First-principles data

ZnAg3Zr4Bi4 (space group I4mm, #107)
functional: r2SCAN
energy of formation: -0.21 eV per atom

Sr2CuNi2 (space group Immm, #71)
functional: r2SCAN
energy of formation: 0.03 eV per atom